When the reaction Ru(acac)3* + O* → Ru(CH3C(O)CHC(CH2)O)(acac)2* + OH* on Ru(0001) (acac: acetylacetonate) is calculated with harmonic transition-state theory on RPBE//rev-vdW-DF2 (remark: an adsorbed state has a lower form, perhaps behind a barrier; the barrier may be too low, as DFT didn't follow the whole path), the lg(k_f/s⁻¹) at 200 °C, site-normalised, unit coverages is 1.8, the lg(k_f/s⁻¹) at 300 °C, site-normalised, unit coverages is 3.6 and the lg(k_f/s⁻¹) at 400 °C, site-normalised, unit coverages is 5.0.